DFT results

According to PET-MAD-S 1.6 (machine-learned potential), Al substituting for Ge in A15 V3Ge [Pm-3n] (1 in 8) has an energy of substitution of 0.8 eV.
At the DFT-PBE level, V substituting for Mo in W2MoSi6 [C222] (1 in 4) (remark: doubtful: it includes the strain energy of another functional's geometry) shows an energy of substitution of -0.3 eV.